First-principles data

PBEsol predicts that La-doped tetragonal (P42/nmc) Hf$_{0.5}$Zr$_{0.5}$O$_{2}$ with La on 6.25% of cation sites and compensating vacancies on 1.56% of O sites (-2% biaxial strain relative to the polar phase's (001) plane, lowest-energy orientation for this phase, one Hf$_{15}$Zr$_{15}$La$_{2}$O$_{63}$ SQS cell) (remark: the same calculation in r2SCAN+rVV10 missed its lab check) has a mean static k value at fixed strain of 47.6, an ε$_{⊥}$ at constant strain (4-fold axis in-plane) of 57.1, an ε$_{min}$^S (static, smallest principal value) of 22.5, an intermediate principal value of the clamped static dielectric tensor of 54.9 and an ε$_{max}$^S (static, largest principal value) of 65.3. r²SCAN+rVV10 predicts that the tetragonal P42/nmc phase of Hf$_{0.5}$Zr$_{0.5}$O$_{2}$ with W substituting on 12.5% of the cation sublattice, charge-balanced by vacancies on 6.25% of the cation sites (zero stress, one Zr$_{14}$Hf$_{12}$W$_{4}$O$_{64}$ special quasirandom structure (SQS)) (remark: this method missed its lab check; the tetragonal cell is distorted, and is tetragonal only on average) has a mean static k value at fixed strain of 32.8, an ε$_{min}$^S (static, smallest principal value) of 26.6, an intermediate principal value of the clamped static dielectric tensor of 28.5 and an ε$_{max}$^S (static, largest principal value) of 43.2. PBEsol predicts that monoclinic (P21/c) HfO$_{2}$ in which Ce takes 12.5% of the metal sites by successively filling neighbouring metal planes normal to the a axis of the polar structure (Hf$_{28}$Ce$_{4}$O$_{64}$ supercell, cell shape and volume relaxed to zero stress) has a mean static k value at fixed strain of 20.1, an ε$_{min}$^S (static, smallest principal value) of 16.7, an intermediate principal value of the clamped static dielectric tensor of 20.6 and an ε$_{max}$^S (static, largest principal value) of 22.9. HSE06 predicts that (Gd, Ta) co-doped monoclinic ZrO$_{2}$ (P21/c) with 12.5% Gd and 12.5% Ta on the cation sites (zero stress, one Zr$_{24}$Gd$_{4}$Ta$_{4}$O$_{64}$ special quasirandom structure (SQS)) has a mean static k value at fixed strain of 20.3, an ε$_{min}$^S (static, smallest principal value) of 16.7, an intermediate principal value of the clamped static dielectric tensor of 21.1 and an ε$_{max}$^S (static, largest principal value) of 23.3. r2SCAN gives (La, Ta) co-doped monoclinic ZrO$_{2}$ (P21/c) with 3.12% La and 3.12% Ta on the cation sites (zero stress, one Zr$_{30}$LaTaO$_{64}$ special quasirandom structure (SQS)) a mean static k value at fixed strain of 20.9, an ε$_{min}$^S (static, smallest principal value) of 17.0, an intermediate principal value of the clamped static dielectric tensor of 21.9 and an ε$_{max}$^S (static, largest principal value) of 23.8. LDA gives anatase TiO2 with 2 B for Ti and 1 O vacancy in 8 formula units (lowest arrangement found, stress-free, space group P1, the ideal anatase cell's axes a ≤ b, single domain at 0 K and fixed strain) (remark: the same calculation in r2SCAN+rVV10 missed its lab check; the anatase cell is probably only metastable) an average static dielectric constant of 25.7, an ε$_{a}$(0) of 33.4, a static relative permittivity along the b axis of 31.5 and a static dielectric tensor component ε$_{cc}$ of 12.1. HSE06 gives polar orthorhombic (Pca21) Hf0.5Zr0.5O2 with Gd on 6.25% of the cation sites and compensating vacancies on 1.56% of the O sites (stress-free, one quasi-random Hf15Zr15Gd2O63 cell) a mean static k value at fixed strain of 23.0, a static k value along the long a-axis at fixed strain of 19.8, an ε$_{b}$ at fixed strain (static) of 24.2 and a κ along the polar axis c (static, fixed strain) of 24.9. PBEsol predicts that Ce-doped monoclinic HfO$_{2}$ (P21/c) with 6.25% of cation sites substituted (+3% biaxial strain relative to the polar phase's (001) plane, lowest-energy orientation for this phase, one Hf$_{30}$Ce$_{2}$O$_{64}$ SQS cell) (remark: not checked against measurements) has a mean static k value at fixed strain of 19.6, a strain-clamped static permittivity along the film normal, with both the long axis and the twofold axis in the plane of the film of 21.7, a mean high-frequency relative permittivity of 5.09, an ε$_{min}$^S (static, smallest principal value) of 16.8, an intermediate principal value of the clamped static dielectric tensor of 20.2 and an ε$_{max}$^S (static, largest principal value) of 21.8. LDA gives Ge-doped monoclinic ZrO$_{2}$ (P21/c) with 18.8% of cation sites substituted (zero stress, one Zr$_{26}$Ge$_{6}$O$_{64}$ special quasirandom structure (SQS)) a mean static k value at fixed strain of 20.4, an ε$_{min}$^S (static, smallest principal value) of 16.9, an intermediate principal value of the clamped static dielectric tensor of 20.0 and an ε$_{max}$^S (static, largest principal value) of 24.3. r²SCAN+rVV10 gives polar orthorhombic (Pca21) ZrO2 with Ba on 3.12% of the cation sites and compensating vacancies on 1.56% of the O sites ((111) film at -2% biaxial strain, one quasi-random Zr31BaO63 cell) (remark: not checked against measurements) a mean static k value at fixed strain of 24.2, a static relative permittivity ε$_{r}$ along the film normal at constant strain of 25.6, a mean high-frequency relative permittivity of 5.04, a static k value along the long a-axis at fixed strain of 20.8, an ε$_{b}$ at fixed strain (static) of 24.3 and a κ along the polar axis c (static, fixed strain) of 27.5. HSE06 gives Sr-doped m-HfO$_{2}$ (P21/c), 3.12 cat% Sr, with 1.56% compensating O vacancies (zero stress, one Hf$_{31}$SrO$_{63}$ special quasirandom structure (SQS)) a mean static k value at fixed strain of 17.1, an ε$_{min}$^S (static, smallest principal value) of 14.6, an intermediate principal value of the clamped static dielectric tensor of 17.8 and an ε$_{max}$^S (static, largest principal value) of 19.0. LDA gives Al-doped m-HfO$_{2}$ (P21/c), 6.25 cat% Al, with 1.56% compensating O vacancies (0% biaxial strain relative to the polar phase's (111) plane, lowest-energy orientation for this phase, one Hf$_{30}$Al$_{2}$O$_{63}$ SQS cell) (remark: not checked against measurements; the monoclinic phase is strongly distorted) a mean static k value at fixed strain of 28.5, a static permittivity normal to the film at fixed strain, with its long axis at about 55° to the film's normal, its twofold axis at about 55° to the film's normal and the normal within its acute angle of 30.2, a mean high-frequency relative permittivity of 4.89, an ε$_{min}$^S (static, smallest principal value) of 17.1, an intermediate principal value of the clamped static dielectric tensor of 25.5 and an ε$_{max}$^S (static, largest principal value) of 42.8. r2SCAN gives Sm-doped tetragonal (P42/nmc) HfO$_{2}$ with Sm on 18.8% of cation sites and compensating vacancies on 4.69% of O sites (zero stress, one Hf$_{26}$Sm$_{6}$O$_{61}$ special quasirandom structure (SQS)) (remark: the same calculation in r2SCAN+rVV10 missed its lab check; the tetragonal cell is distorted, and is tetragonal only on average; the cell is held, and may deform if free; nearer to cubic than to tetragonal) a mean static k value at fixed strain of 29.8, an ε$_{min}$^S (static, smallest principal value) of 26.4, an intermediate principal value of the clamped static dielectric tensor of 29.4 and an ε$_{max}$^S (static, largest principal value) of 33.7. r2SCAN predicts that Pca21-phase Hf$_{0.5}$Zr$_{0.5}$O$_{2}$ doped with 12.5% Al and 6.25% Ti (cation-site basis) and containing 3.12% compensating O vacancies (O-site basis) (zero stress, one Hf$_{13}$Zr$_{13}$Al$_{4}$Ti$_{2}$O$_{62}$ special quasirandom structure (SQS)) (remark: the polar phase is strongly distorted; a more distorted form of the stress-free polar phase is lower) has a mean static k value at fixed strain of 24.1, a static k value along the long a-axis at fixed strain of 20.9, an ε$_{b}$ at fixed strain (static) of 24.5 and a κ along the polar axis c (static, fixed strain) of 26.8. HSE06 gives P21/c-phase HfO$_{2}$ doped with silicon (6.25% of cations) and containing uncompensated oxygen vacancies (3.12% of oxygen sites) (zero stress, one Hf$_{30}$Si$_{2}$O$_{62}$ special quasirandom structure (SQS)) (remark: not checked against measurements) a mean static k value at fixed strain of 16.7, a mean high-frequency relative permittivity of 4.36, an ε$_{min}$^S (static, smallest principal value) of 14.7, an intermediate principal value of the clamped static dielectric tensor of 16.7 and an ε$_{max}$^S (static, largest principal value) of 18.8. PBEsol gives Ge-doped monoclinic Hf$_{0.5}$Zr$_{0.5}$O$_{2}$ (P21/c) with 6.25% of cation sites substituted (zero stress, one Hf$_{15}$Zr$_{15}$Ge$_{2}$O$_{64}$ special quasirandom structure (SQS)) a mean static k value at fixed strain of 19.4, an ε$_{min}$^S (static, smallest principal value) of 16.3, an intermediate principal value of the clamped static dielectric tensor of 19.9 and an ε$_{max}$^S (static, largest principal value) of 22.0.